Simulation summary

According to HSEsol, PbCo2Mn (Fm-3m) (remark: doubtful) has an average volume per atom of 15.3 Å³/atom.
At the HSE06 level, IrNaS2 (R-3m) shows an average volume per atom of 17.7 Å³/atom.
At the r²SCAN+rVV10+SOC level, HgPb2Cl4 (C2/m) shows an average volume per atom of 33.3 Å³/atom.
According to PBEsol+D3(BJ), AuSr2P (R3m) has an average volume per atom of 29.1 Å³/atom.
At the HSE06 level, Cd5Se4Te (R3m) shows an average volume per atom of 30.2 Å³/atom.
At the LDA+U level, InCuSr2O3S (P4/nmm) shows an average volume per atom of 15.5 Å³/atom.
At the HSE06 level, Mg4Te3O (P-43m) shows an average volume per atom of 26.2 Å³/atom.
At the PET-OMAD-S (machine-learned potential) level, CsTlHgS2 (P2/c) shows an average volume per atom of 34.3 Å³/atom.